Computed values

At the r2SCAN level, HfV6Rh (Pm) shows a largest atomic moment of 1.29 μB, a magnetisation of 0.01 T and a size of the spin polarisation at Fermi level of 2 %.
According to r2SCAN, ScSi₂O₆ (P2₁/m, #11) (remark: the magnetic order is undecided) has a net moment of 0.06 μB per atom.
According to HSE06, LiCa₂Mn₂P₃ (lithium calcium manganese phosphide) (P6₃/mmc, #194) has a calculated band gap of 1.11 eV.
At the r2SCAN+rVV10 level, SnGeSiS₆ (P1, #1) (nonmagnetic calculation) shows an energy of formation of -0.48 eV per atom.
According to r2SCAN+U+rVV10, BiPdO₃ (bismuth palladium oxide) (C2/c, #15) has a volume of 12.8 Å³ per atom.
At the r2SCAN level, BiSi₂O₄ (P1̄, #2) shows a net moment of 0.00 μB per atom.
According to r2SCAN+rVV10, Au4PCl (R-3m) has a calculated least direct gap of 0.37 eV.
At the HSE06 level, palmierite-type Ba3Nb2O8 (R-3m) shows a calculated least direct gap of 6.22 eV.
At the r2SCAN+rVV10 level, FeAlSb (P3m1) shows a volume of 20.9 Å³ per atom.
According to r2SCAN, Nb2VN3 (P63/mmc) has a shear modulus of 213 GPa and a Young's modulus of 521 GPa.
According to HSE06, Be₄Co₃Al₅O₁₆ (beryllium cobalt aluminum oxide) (Pm, #6) has a bulk modulus in HSE06 of 243 GPa, a shear modulus in HSE06 of 168 GPa and a Young's modulus in HSE06 of 410 GPa.
At the the RPA on formation and cohesion (on r2SCAN's orbitals) level, ScNi₂Si₃ (scandium nickel silicide) (I4/mmm, #139) shows a cohesive energy by the RPA of 4.89 eV per atom and a formation energy by the RPA of -0.59 eV per atom.
At the r2SCAN level, the Ca-Cu-Bi compound CaCuBi (P6₃/mmc, #194) shows a shear modulus of 32 GPa and a Young's modulus of 79 GPa.
According to r2SCAN+U, Cu₂FeSc₂RhO₇ (R3m, #160) has a bulk modulus of 175 GPa.
At the r2SCAN+rVV10 level, Ta2SbO7 (Pna21) shows an energy of formation of -2.65 eV per atom.
At the DD-RSH-CAM with spin-orbit coupling level, LuAlB₂O₆ (C2/c, #15) shows a calculated band gap of 9.93 eV.